PBEsol predicts that Pt$_2$Ag [Cmmm, orthorhombic] (remark: doubtful: it relaxed to a cell whose proportions differ from the given one's by over 8%) has a V/N of 15.4 A^3/atom.